Simulation summary

a dielectric-dependent hybrid + spin-orbit coupling gives β-Al0.25In0.25Ga1.5O3/β-AlGaO3 on β-Ga2O3(001) an electron barrier from the first layer into the second of 0.866 eV, a theoretical first layer's gap of 5.04 eV and a theoretical second layer's gap of 6.04 eV.

r²SCAN+rVV10 with HSE06 band edges gives a cubic RbF (100)/cubic CdTe (110) junction a valence offset (film less substrate) of -3.69 eV and a conduction offset (film less substrate) of 2.76 eV.

r²SCAN+rVV10 predicts that trigonal ZrTe2 (0001)/rhombohedral CdCl2 (0001) has a shortest distance across of 3.91 Å and an interface dipole of 0.0615 eV.

r²SCAN+rVV10 predicts that I-42d AgAlS2(101) on F-43m GaAs(110) has a work of separation of 0.565 J/m², a shortest distance across of 2.31 Å and an interface dipole of 0.402 eV.

r²SCAN gives orthorhombic ScNiAl in Cmcm an energy of formation of -0.62 eV per atom.

r²SCAN+rVV10 with HSE06 band edges gives a tetragonal BiOBr (001)/trigonal Sm2O2S (0001) junction, fit 2 (remark: 4f levels left out) a valence offset (film less substrate) of -2.00 eV and a conduction offset (film less substrate) of -3.14 eV.

r²SCAN+rVV10 gives Fm-3m LaS(100) on P63/mmc Hf2S(0001) a work of separation of 2.63 J/m², a shortest distance across of 2.74 Å and a contact potential of -4.01 eV.

r²SCAN+rVV10 with HSE06 band edges predicts that the 2D heterostructure PdS2/MoTeS (remark: this method failed a lab check: barrier for holes) has a hole barrier from the lower sheet into the upper of 0.0242 eV.

r²SCAN+rVV10 gives hexagonal Cd (0001)/hexagonal AlN (0001)A, fit 3 a shortest distance across of 2.21 Å and an interface dipole of 0.842 eV.

r²SCAN+rVV10 gives the NbS2–1L-ZrS3 interface a unrelaxed work of separation of 0.282 J/m², a spacing of 3.28 Å, a work function of the contact of 6.27 eV and a change of vacuum level on adding the sheet of -0.230 eV.

r²SCAN+rVV10 gives tetragonal CdZnTe2 (100) [zincblende (110)]/orthorhombic Sr2Nb2O7 (010) a work of separation of 0.269 J/m², a shortest distance across of 2.33 Å and an interface dipole of 0.225 eV.

r²SCAN+rVV10 predicts that R3m NiS(10-11) on Fm-3m Li2Se(111) (remark: this method failed a lab check: work of separation) has a work of separation of 0.339 J/m².

r²SCAN+rVV10 gives hcp Tl (10-10)/rhombohedral CdCl2 (0001), fit 2 (remark: this method failed a lab check: work of separation) a work of separation of 0.249 J/m².

r²SCAN+rVV10 gives tetragonal cadmium diarsenide in I4_122 a volume of 24.9 Å³ per atom.

r²SCAN+rVV10 gives sulvanite-type Cu3VSe4 (110)/orthorhombic LaFeO3 (100) a work of separation of 0.890 J/m², a shortest distance across of 1.91 Å and an interface dipole of -0.206 eV.

r²SCAN+rVV10 gives TiSi2 (021) (Cmcm)/rock-salt InTe (111) a work of separation of 1.30 J/m², a shortest distance across of 2.67 Å and a contact potential of 0.687 eV.